β-silicon nitride, vacancy–magnesium complex (V_{N}–Mg_{Si}), 3-coordinate N site, mean N–Si bond length 1.73 Å, spin-only moments 0 μB (charge -1) and 1 μB (charge -2) by HSE06 (remark: such energies were too low in their lab check) -> E_em for electron capture at q = -1 (vertical, if radiative) 0.44 eV, vertical optical transition energy for electron ionization at q = -2 2.39 eV, E_em for hole capture at q = -2 (vertical, if radiative) 3.38 eV, vertical photoionization energy for hole emission from charge state -1 5.33 eV
gas-phase reaction Nb(CH3)3Cl2 → Nb(CH2)(CH3)Cl2 + CH4 by PBE0-D3(BJ) -> imaginary-mode wavenumber at the first-order saddle point, sign dropped 1239 1/cm, carbon-hydrogen distance in the activated complex (bond being broken) 1.465 Å, niobium-carbon distance in the activated complex (bond being broken) 2.388 Å, d_TS(C-H), forming bond 1.495 Å
Mo (110), bare, reaction [C4H7O]* + Ru(tmm)(CO)3 → [C4H7O]Ru(tmm)(CO)2* + CO (Ru(tmm)(CO)3 = tricarbonyl(trimethylenemethane)ruthenium) at a full inhibitor layer of butanal (bound by butanal → C4H7O* + ½ H2; 5.9 per nm²), less one molecule per cell,, 1.54 nm² supercell by optB88-vdW//r2SCAN+rVV10 (remark: not checked against measurements; from a constrained structure, not a true saddle) -> apparent activation energy relative to the separated reactants 2.26 eV, activation energy from the adsorbed state 2.75 eV
amorphous In-Zn-O with In:Zn = 1:3, O atom (of a hydroxyl; neighbours Zn at 1.98 Å (which has 4 O), Zn at 2.09 Å (4 O), Zn at 2.13 Å (5 O); H at 1.026 Å; 1.03 Å from the defect) at interstitial H (charge +1; as a hydroxyl; nearest metals Zn at 2.3 Å, Zn at 2.3 Å, Zn at 2.5 Å, Zn at 2.5 Å and In at 2.6 Å), 1 eV smearing, energy calibration from the experimental ZnO peak position by r2SCAN with a full core hole (remark: not checked against measurements; a learned potential made the glass) -> O K-edge XAS cross section at the maximum of the sole peak 1.57 Mb
gaseous Si(SH)2, name: bis(sulfanyl)silicon by ωB97M-V//ωB97X-D3(BJ) -> ground state multiplicity M 1
Ru (0001), bare, hexamethyldisilazane adsorbed, 1.01 nm² supercell by rev-vdW-DF2//r2SCAN+rVV10 (remark: this method missed its lab check on desorption) -> molecular adsorption energy, E(surface + molecule) − E(surface) − E(molecule) -0.76 eV
an interstitial O2 molecule in amorphous In-Ga-Zn oxide (In:Ga:Zn = 1:3:6), charge -1, as a superoxide ion, with O bonded to Zn at 2.28 Å, and O bonded to Zn at 2.16 Å by r2SCAN (remark: a learned potential made the glass) -> r(O–O) 1.324 Å, largest harmonic vibrational wavenumber with only the defect atoms free to move 1155 1/cm, mean Bader charge on those oxygen atoms -0.41 e
gas-phase SiCl⁺ production via e⁻ + SiCl(NH3) → SiCl⁺ + NH3 + 2e⁻ by r2SCAN-D4//ωB97X-D3(BJ) (remark: not checked against measurements) -> minimum energy thermochemically required for the reaction at 0 K 8.44 eV